Calculated properties

## gas-phase TS for protolytic formation of MoO₂F₂ from MoO₂BrF and HF with release of HBr, singlet PES
ωB97X-D3(BJ) results
length of the developing hydrogen–bromine bond: 1.57 Å
Mayer bond order of the developing hydrogen–bromine bond: 0.66